1. W/Ru(2 ML)/Rh(111) (single adatom, pseudomorphic film): DFT (PBEsol) (remark: the added element's arrangement is assumed) shortest distance to an Ru atom at the transition state of the lowest-barrier hop 2.27 angstrom, height above the topmost atom of the clean surface at the saddle point of the lowest-barrier hop 1.72 angstrom, q_Bader(TS), lowest-barrier hop 0.44 e, unsigned Hirshfeld spin moment of the adatom in the transition state for the easiest hop 0.00 Bohr magnetons
2. lone Co adatom on the Bi-alloyed Ru(0001) surface, with Bi in 25% of top-layer sites: DFT (PBEsol) (remark: the adatom is metastable, as it's lower once it enters or rearranges the surface; the clean slab's structure differs between functionals; the added element's arrangement is assumed) nearest-neighbour distance to Ru at the preferred adsorption site 2.33 angstrom, had at the global-minimum site (zero at the clean surface's outermost atom) 0.68 angstrom, Bader charge in the most favourable adsorption site 0.02 e, size of the adatom's Hirshfeld spin moment at its lowest-energy binding site 1.57 Bohr magnetons